Calculated properties

PBEsol predicts that ordered Ge0.3Si0.7 (space group Imm2) (+1% uniaxial strain along [010], other dimensions held) has an energy difference ΔE with respect to the unstrained lattice of 1.102 meV atom⁻¹ and an axial stress under uniaxial loading (tensile positive) of 1.685 GPa.
r2SCAN gives Cu3BiS4 (space group I-42m) a lowest Γ-point phonon frequency excluding acoustic modes (imaginary reported as negative) of 69.52 1/cm.
PBEsol predicts that zinc-blende CdSe (+1.5% uniaxial strain along [110]) has an energy difference ΔE with respect to the unstrained lattice of 0.855 meV atom⁻¹ and an axial stress under uniaxial loading (tensile positive) of 0.651 GPa.
r2SCAN+SOC predicts that CuGe2Sb2As (space group Cm) (remark: doubtful: it includes the strain energy of another functional's geometry) has a ΔH_mix relative to CuGe2As3 (Imm2) and CuGe2Sb3 (Imm2) of -5.206 meV atom⁻¹.
PBEsol gives Sc2HfN2 (space group Immm) a N(E) within ~0.2 eV of E_F of 0.498 states/eV per atom, a G_Hill of 110.9 GPa, an isotropic Young's modulus in the Voigt–Reuss–Hill (VRH) scheme of 272.8 GPa, a Poisson's ratio from the Hill-averaged bulk and shear moduli of 0.229, a polycrystalline P-wave velocity of 6.617 km s⁻¹ and a shear sound speed (polycrystalline) of 3.921 km s⁻¹.
PBEsol gives Sc2GeS4 (space group C2/m) (remark: doubtful) a conduction-band effective mass of 0.76 m0.
PBEsol predicts that Mg4LiAg2 (space group R-3m) has an electrical resistivity at 300 K of 7.1 uOhm cm.
PBEsol gives YSc2S3 (space group P-3m1) (remark: without LO-TO splitting) a highest Γ-point phonon frequency of 320 1/cm.